Computed values

formula	symmetry	case	functional	remark	result
AgInW2O8	P2/c	neutral O vacancy, site 4g at 0.37 0.4 0.45, O-rich	r2SCAN	-	unrelaxed formation energy E_f 5.20 eV; net magnetic moment change Δμ 0.0 Bohr magnetons
α-quartz silica	P3221	Hf_Si-C_Si associate	HSE06	C_Si–Hf_Si can rearrange into a lower defect	association energy (isolated defects minus complex) for Fermi level at the valence band maximum 0.95 eV; association energy (isolated defects minus complex) for Fermi level in the middle of the gap 0.71 eV; association energy (isolated defects minus complex) for neutral defects 0.71 eV
θ-alumina	-	migration of the Si interstitial, neutral charge state	r2SCAN	-	migration energy along [0 1 0] 0.33 eV; upper bound on the migration barrier in the (1 0 0) plane 3.24 eV
Ca2P2S6	P21/c	F on S's site, site 4e at 0.08 0.19 0.93, in the growth that favours it most	r2SCAN with HSE06 band edges	further charges may be stable	defect formation enthalpy with the Fermi energy at midgap 1.37 eV
Cu2 Mg1 Sn1 Te4	I-42m	point defect Mg_Cu, at the chemical potential limit most favorable to the defect	r2SCAN+rVV10 with HSE06 band edges	-	defect formation enthalpy with the Fermi energy at midgap 0.48 eV
Bi1 In1 S3	P21/m	point defect Mg_In	HSE06	-	transition level ε(+1/-1) measured from the VBM 0.47 eV; transition level ε(+1/-1) measured down from the CBM 1.50 eV
F6 Nb1 V1(101) surface	P-1	outermost layer half a plane of F, subsurface F, from the bulk band edges	r2SCAN+U	-	CBM depth below vacuum 4.18 eV
ordered Hf0.5Zr0.5O2	Pc	V_O-N_O associate, atomically ordered alloy	HSE06	a level of N_O–v_O may be missing	transition level ε(+3/+1) measured from the VBM 1.87 eV; transition level ε(+3/+1) measured down from the CBM 3.71 eV; transition level ε(+1/0) measured from the VBM 4.02 eV; transition level ε(+1/0) measured down from the CBM 1.56 eV; transition level ε(0/-1) measured from the VBM 4.08 eV; transition level ε(0/-1) measured down from the CBM 1.51 eV
La3 Mo1 N5(100) surface	I4/mcm	outermost layer La, subsurface 2 N, from the bulk band edges	r2SCAN	-	ionization energy 1.86 eV
Sr2Cu2ZrSe5	C2/m	(31-1) surface, ending in Cu over SrSe	r2SCAN	-	mean tensile surface stress (τ11 + τ22)/2 0.6 N/m
calcite-type ScBO3	R-3c	Be on B's site	r2SCAN with HSE06 band edges	further charges may be stable	zero-phonon transition energy for electron capture by the q = 0 defect 4.90 eV; Franck-Condon shift dFC for capture of an electron by a center of charge 0 1.37 eV; average vibrational quantum for electron capture by a centre of charge 0 70 meV; lower limit on the Huang–Rhys factor for electron capture by a center of charge 0 19.5; classical ΔEb for nonradiative electron capture at charge 0 2.26 eV; luminescence band maximum for radiative capture of an electron by the defect with charge 0 3.52 eV
Bi2O3	P-421c	(110) surface, ending in O over Bi	r2SCAN	-	outward displacement of the outermost O atoms relative to the slab centre -0.32 Å